{"formula": "Cs3As", "sg": "Cmcm", "xc": "r2SCAN", "energy of formation [eV/atom]": -0.40}
{"formula": "Cs5AuTe2", "sg": "Cmcm", "xc": "PBE", "energy of formation [eV/atom]": -0.78}
{"formula": "GdInO3", "sg": "Pnma", "xc": "r2SCAN", "energy of formation [eV/atom]": -2.77}
{"formula": "NaGdBr4", "sg": "P-1", "xc": "r²SCAN+rVV10", "energy of formation [eV/atom]": -1.99}
{"formula": "BaFeO2(OH)", "sg": "Ima2", "xc": "r²SCAN+rVV10", "energy of formation [eV/atom]": -2.02}
{"formula": "Mn3Fe2O8", "sg": "C2/m", "xc": "PBE+U", "energy of formation [eV/atom]": -1.77}
{"formula": "LiZnAl3P4", "sg": "P-42m", "xc": "r²SCANh", "energy of formation [eV/atom]": -0.69}
{"formula": "V2SbI", "sg": "P-6m2", "xc": "r2SCAN", "energy of formation [eV/atom]": -0.24}
{"formula": "zinc-blende ZnSe", "sg": "F-43m", "measured": "formation enthalpy -170.5 kJ/mol, or -0.8836 eV/atom (α, 298.15 K, third-law evaluation, transpiration vapour pressure)", "xc": "HSE06", "energy of formation [eV/atom]": -0.88}
{"formula": "NaVN2", "sg": "P41212", "xc": "PBE", "energy of formation [eV/atom]": -0.73}
{"formula": "Rb3SbS4", "sg": "I-43m", "xc": "r2SCAN", "energy of formation [eV/atom]": -1.05}
{"formula": "LiSr2AlO4", "sg": "I-4", "xc": "HSE06", "energy of formation [eV/atom]": -2.67}
{"formula": "ScReC2", "sg": "P63/mmc", "xc": "r2SCAN", "energy of formation [eV/atom]": -0.45}
{"formula": "Mg2NiCo2O5", "sg": "I4/mmm", "xc": "r²SCAN+U", "energy of formation [eV/atom]": -1.97}
{"formula": "TlAuS2", "sg": "Pmmm", "xc": "r²SCAN+rVV10", "energy of formation [eV/atom]": -0.21}
{"formula": "L10 Ni2FeGa", "sg": "I4/mmm", "xc": "r2SCAN", "energy of formation [eV/atom]": -0.24}